DFT results

BaCaS2 in R-3m by HSE06 → a 4.272 Å, c-axis length 21.08 Å, D_calc 3.611 g/cm3, mean nearest-neighbour (NN) spacing 2.979 Å, minimum first-shell distance around Ca 2.925 Å, maximum first-shell bond length around calcium 2.925 Å
monoclinic Bi2Te2S in C2/m by r²SCAN+D3(BJ) → a 7.370 Å, unit-cell parameter b 4.254 Å, c-axis length 10.45 Å, D_calc 7.357 g/cm3, mean nearest-neighbour (NN) spacing 3.014 Å, average distance d_avg from S to the 6 nearest atoms 3.005 Å [lab value: Bi2Te2S (tetradymite, R-3m): density = 7.3 g/cm³]
Ti2Pt2GeSi in R3m, -1% biaxial strain in the (0001) plane by r²SCAN → a 4.134 Å, c-axis length 41.26 Å, D_calc 9.570 g/cm3, mean nearest-neighbour (NN) spacing 2.537 Å, minimum first-shell distance around Ge 2.550 Å, maximum first-shell bond length around germanium 2.599 Å
tetragonal Mg2Y6Ga3Si in I4mm by r²SCAN → a 5.138 Å, c-axis length 21.77 Å, D_calc 4.733 g/cm3, mean nearest-neighbour (NN) spacing 3.096 Å
rhombohedral Ba2NCl in R-3m by r²SCAN → a 4.103 Å, c-axis length 22.88 Å, D_calc 4.842 g/cm3, mean nearest-neighbour (NN) spacing 2.924 Å
hexagonal lithium peroxide in P-62m, at 9 GPa by r²SCAN → a 5.136 Å, c-axis length 3.848 Å, D_calc 2.600 g/cm3, mean nearest-neighbour (NN) spacing 1.736 Å, minimum first-shell distance around O 1.496 Å, maximum first-shell bond length around oxygen 1.511 Å [lab value: LiO (P63/mmc) at ambient pressure: density = 2.31 g/cm³]
Cd4S3Te in R3m by r²SCAN → a 4.272 Å, c-axis length 41.97 Å, D_calc 5.058 g/cm3, mean nearest-neighbour (NN) spacing 2.576 Å
zinc-blende aluminum arsenide, +1% biaxial strain in the (111) plane by r²SCAN → a 5.705 Å, D_calc 3.645 g/cm3, mean nearest-neighbour (NN) spacing 2.460 Å, minimum first-shell distance around Al 2.460 Å, maximum first-shell bond length around aluminum 2.474 Å, relative change in the (111) interplanar spacing -0.476 % [lab value: unstrained AlAs (cubic, F-43m): a = 5.66 Å (single crystal, 300 K); unstrained AlAs (sphalerite, F-43m): density = 3.732 g/cm³ (293 K, X-ray density)]
monoclinic Cs2HgPo2 in C2/m, +1.5% uniaxial strain along [001] by GGA-PBEsol → a 16.89 Å, unit-cell parameter b 5.794 Å, c-axis length 5.358 Å, D_calc 5.710 g/cm3, mean nearest-neighbour (NN) spacing 3.208 Å, minimum first-shell distance around Po 2.715 Å
In4Co4BiSb3 in P-43m by r²SCAN → a 6.192 Å, D_calc 8.879 g/cm3, mean nearest-neighbour (NN) spacing 2.658 Å, minimum first-shell distance around Bi 2.751 Å, maximum first-shell bond length around bismuth 3.096 Å
orthorhombic ordered Ga0.5Al0.5N in Pmmn, at 4 GPa by r²SCAN → a 2.908 Å, unit-cell parameter b 4.108 Å, c-axis length 5.825 Å, D_calc 5.953 g/cm3, mean nearest-neighbour (NN) spacing 2.027 Å, minimum first-shell distance around Al 2.010 Å
tetragonal GaAl6Sb7 in I-4m2 by r²SCAN → a 4.373 Å, c-axis length 43.03 Å, D_calc 4.374 g/cm3, mean nearest-neighbour (NN) spacing 2.672 Å
tetragonal Mg2ZnO3 in I4/mmm by r²SCAN → a 2.989 Å, c-axis length 12.66 Å, D_calc 4.756 g/cm3, mean nearest-neighbour (NN) spacing 2.101 Å, minimum first-shell distance around O 2.098 Å, maximum first-shell bond length around oxygen 2.132 Å
rhombohedral Te2As2S in R-3m by HSE06+D3 → a 3.870 Å, c-axis length 28.90 Å, D_calc 5.809 g/cm3, mean nearest-neighbour (NN) spacing 2.733 Å
In5Al2P4As3 in R3m by HSE06 → a 4.146 Å, c-axis length 71.24 Å, D_calc 4.588 g/cm3, mean nearest-neighbour (NN) spacing 2.505 Å, minimum first-shell distance around As 2.448 Å, maximum first-shell bond length around arsenic 2.643 Å
tiemannite (mercury selenide), -1.5% uniaxial strain along [111] by r²SCAN → a 6.173 Å, D_calc 7.897 g/cm3, mean nearest-neighbour (NN) spacing 2.673 Å, minimum first-shell distance around Hg 2.673 Å, maximum first-shell bond length around mercury 2.673 Å, average transverse strain 0.479 % [lab value: unstrained HgSe (F-43m): density = 8.26 g/cm³ (298 K); unstrained HgSe (tiemannite, F-43m): a = 6.085 Å (synthetic, X-ray diffraction)]